First-principles data

Formula, System, Method, ¹⁷O HFC principal value A_ii (lowest in magnitude) [MHz], Intermediate-magnitude principal value of the ¹⁷O hyperfine tensor [MHz], Largest-magnitude principal value of the ¹⁷O hyperfine tensor [MHz], Core-polarization contribution to the ¹⁷O isotropic hyperfine coupling constant [MHz]
α-quartz silica, "Sb incorporated on the Si sublattice, charge 0, spin 1/2, about C1 symmetry, nucleus: O with 1 Si at 1.62 Å and 1 Sb at 1.90 Å, 1.9 Å from the atom with the most spin", HSE06, -29.8, -30.0, -52.5, 5.01